Calculated properties

DFT-r2SCAN predicts that PbBi$_{2}$TiO$_{6}$ (Cmc2$_{1}$) has a ΔE$_{f}$ of -1.85 eV/atom.

DFT-r2SCAN gives CrAs$_{2}$O$_{7}$ (P2$_{1}$) a calculated band gap of 0.72 eV.

DFT-r2SCAN gives TiMo$_{3}$Mn$_{2}$B$_{4}$ (Amm2) a magnetic moment per atom of 0.00 μB/atom.

DFT-HSE06 predicts that AIS (Pna2$_{1}$) has a magnetic moment per atom of 0.00 μB/atom.

DFT-r2SCAN gives ZnCoSe2 (P3m1) a volume per atom of 22.1 A^3/atom.

DFT-HSE06 predicts that Mn$_{3}$FeGaS$_{6}$ (P6$_{3}$) has a calculated band gap of 2.06 eV.

DFT-HSE06 gives BaPdF4 (P42/mmc) a calculated minimum vertical gap between the valence and conduction bands of 2.85 eV.

DFT-HSE06 predicts that Al$_{3}$PSe$_{3}$ (Cm) has a magnetic moment per atom of 0.00 μB/atom.